First-principles data

Q: What does DFT-r2SCAN give for Al2CaSi2O8 in P-3c1, #165?
A: The clamped-ion permittivity ε∞ computed with the r2SCAN functional is 2.53.

Task: estimate the r2SCAN+U result for CuNi2P2O8 in P-1, #2.
Answer: enthalpy of formation -1.91 eV atom⁻¹

Q: What does DFT-PBE give for Ga2AlS3Cl3 in Pmn21?
A: The magnetization M is 0.00 μB per atom.

Task: estimate the DFT-r2SCAN result for MnCoBaOSe2 in P21/m, #11.
Answer: enthalpy of formation -1.55 eV atom⁻¹

Task: estimate the DFT-r2SCAN result for Hf3Ga4O12 in R3, #146.
Answer: density 8.21 g/cm^3, ΔE vs. competing phases 115 meV atom⁻¹ and energy of cohesion 6.18 eV atom⁻¹

Q: What does DFT-r2SCAN give for Ba2AsO in C2/m, #12?
A: The average volume per atom is 33.9 Å3/atom.

Q: What does G₀W₀@r2SCAN give for Ba3SrTa2O9 in P-3m1?
A: The smallest direct energy gap from single-shot GW with r²SCAN orbitals and eigenvalues is 5.62 eV and the smallest vertical gap minus band gap by single-shot GW on r2SCAN orbitals is 0.07 eV.

Task: estimate the r2SCANh result for TaSr2O3N in Cmcm, #63.
Answer: enthalpy of formation -2.80 eV atom⁻¹

Task: estimate the DFT-r2SCAN result for ZnAg4Tm in R3m, #160.
Answer: density 10.07 g/cm^3 and D(EF) 0.376 per eV per atom

Task: estimate the DFT-PBE result for Co2Nb2TaSi3 in Cmcm, #63.
Answer: average volume per atom 13.9 Å3/atom

Q: What does DFT-PBE give for GaPdEr in Pnma, #62?
A: The average volume per atom is 19.5 Å3/atom.

Task: estimate the DFT-r2SCAN result for Au2LaLi in Fm-3m, #225.
Answer: magnetization M 0.00 μB per atom

Q: What does DFT-r2SCAN give for Pt2PdMg5Nd in Amm2, #38 (remark: 4f moments left out)?
A: The magnetization M is 0.00 μB per atom.

Q: What does DFT-HSE06 give for NaBiSe2O8 in C2/m, #12?
A: The average volume per atom is 16.3 Å3/atom.

Q: What does DFT-PBE give for ordered Cs0.5Li0.5Au in I-4m2, #119?
A: The average volume per atom is 31.2 Å3/atom.

Q: What does DFT-r2SCAN give for V2NiSe4 in C2/m, #12?
A: The density is 6.01 g/cm^3 and the ΔE vs. competing phases is 18 meV atom⁻¹.

Task: estimate the r2SCAN+D4 result for BF3 in P63/m, #176.
Answer: enthalpy of formation -3.00 eV atom⁻¹

Q: What does DFT-r2SCAN give for ScB3O6 in P63/m, #176?
A: The density is 2.23 g/cm^3, the ΔE vs. competing phases is 68 meV atom⁻¹ and the energy of cohesion is 6.81 eV atom⁻¹.

Task: estimate the r2SCAN+rVV10 result for rutile SnO2 in P42/mnm, #136.
Answer: density 6.95 g/cm^3, ΔE vs. competing phases -549 meV atom⁻¹ and energy of cohesion 5.01 eV atom⁻¹
Experimentally, it has a density of 6.95 g/cm³ (cassiterite, single crystal) and a cohesive energy of 1381.1 kJ/mol (atomisation enthalpy at 298 K).

Task: estimate the DFT-r2SCAN result for AuPdCa2 in Fm-3m, #225.
Answer: enthalpy of formation -0.75 eV atom⁻¹

Task: estimate the DFT-r2SCAN result for V6O13 in Cm.
Answer: enthalpy of formation -2.53 eV atom⁻¹
Experimentally, V6O13 (C2/m) has a formation enthalpy of -4440.5 kJ/mol (298 K).

Q: What does DFT-r2SCAN give for Pt3Sc5C in P63/mcm, #193?
A: The enthalpy of formation is -1.06 eV atom⁻¹.

Task: estimate the DFT-r2SCAN result for Ta2ZnO6 in P21/c, #14.
Answer: density 8.46 g/cm^3, ΔE vs. competing phases 19 meV atom⁻¹ and energy of cohesion 6.60 eV atom⁻¹

Q: What does DFT-r2SCAN give for Ti3SrBa2O9 in Cmm2, #35?
A: The magnetization M is 0.00 μB per atom.